Simulation summary

Calculations on Ga_As near the Al2O3/cation-terminated In0.5Ga0.5As(001) interface (cation-terminated In0.5Ga0.5As(001)/Al2O3, lower face, interface 2, 4.7 Å inside the In0.5Ga0.5As, 2 Ga + 2 In site coordination) with TASK (remark: one site in one model; the same calculation in HSE06 missed its lab check) yield a Fermi level position above the In0.5Ga0.5As VBM where the stable charge state changes between -1 and -2 of 0.66 eV.